1. Ru(0001) (clean surface), reaction HfCp(NMe2)3 → C11H22HfN3* + H* (by C-H scission; HfCp(NMe2)3 = (cyclopentadienyl)tris(dimethylamido)hafnium) at a full inhibitor layer of butanoic acid (bound by nPrCOOH → C4H7O2* + ½ H2; 6.3 per nm²), less one molecule per cell,, 1.57 nm² cell, gas at 10 Pa: transition-state theory on rev-vdW-DF2//r2SCAN+rVV10 (remark: not checked against measurements; from a constrained structure, not a true saddle; with estimated vibrations) Arrhenius activation energy of the surface reaction starting from the adsorbed state at 250 °C 5.26 eV, log10(k/s⁻¹) from the adsorbed state at 250 °C -42.3, log10 of the reactive uptake coefficient at 250 °C -57.6
2. reaction Ir(MeCp)(cod)* → Ir(cyclo[CCH2CH2CHCHCH2CH2CH])(MeCp)* + H* on Ir(111) precovered with 1.2 (MeCp) per nm², 1.61 nm² cell, cod: 1,5-cyclooctadiene: RPBE//rev-vdW-DF2 (remark: the barrier may be too high, as the path starts above the reactants' lowest state; the reactant is unbound in this method, so this means little) activation energy from the adsorbed reactant 2.35 eV
3. gas-phase dissociative ionization e⁻ + WPhCl5 → WCl5⁺ + Ph + 2 e⁻: PBE0-D3(BJ)//ωB97X-D3(BJ) (remark: not checked against measurements) 0 K thermochemical threshold energy 10.00 eV
4. gas-phase reaction ZrCp(NMe2)3 → ZrCpH(NMe2)2 + MeN=CH2: ωB97M-V//PBE0-D3(BJ) (remark: not checked against measurements) ΔH‡ (298 K), one step 181.8 kJ mol⁻¹, Gibbs free energy of activation at 298 K and 1 bar (one step) 187 kJ mol⁻¹, Gibbs free energy of activation at 500 K and 1 bar (one step) 189 kJ mol⁻¹, Gibbs free energy of activation at 700 K and 1 bar (one step) 192 kJ mol⁻¹